the (110) CuBO$_2$ surface (space group I$\bar{4}$2d, no. 122) (film thickness 6.1 Å) was studied in HISS, where its calculated lowest direct band-gap energy E$_{dir}$ equals 4.561 eV. the (010) InGaPAs surface (space group Pmm2, no. 25) (film thickness 18.3 Å) was studied in HISS, where its calculated lowest direct band-gap energy E$_{dir}$ equals 1.679 eV. the (010) Cs$_2$SrZn$_2$S$_4$ surface (space group C2/m, no. 12) (film thickness 4.1 Å) was studied in HISS, where its calculated lowest direct band-gap energy E$_{dir}$ equals 3.023 eV. the (11$\bar{2}$0) LaAuZnAs$_2$ surface (space group P3m1, no. 156) (film thickness 8.6 Å) was studied in vdW-DF3-opt1, where its calculated lowest direct band-gap energy E$_{dir}$ equals 0.629 eV. Within HISS, thortveitite-type Ca$_2$As$_2$O$_7$ is found to have a calculated lowest direct band-gap energy E$_{dir}$ of 6.848 eV. YScInN$_3$ (space group P4/nmm, no. 129) was studied in HISS, where its calculated lowest direct band-gap energy E$_{dir}$ equals 2.297 eV. the (100) Cd$_3$Zn$_2$S$_2$Te$_3$ surface (space group Imm2, no. 44) (film thickness 8.6 Å) was studied in HISS, where its calculated lowest direct band-gap energy E$_{dir}$ equals 2.296 eV. BaAs$_3$ (space group P2$_1$/c, no. 14) was studied in HSEsol, where its calculated lowest direct band-gap energy E$_{dir}$ equals 1.783 eV.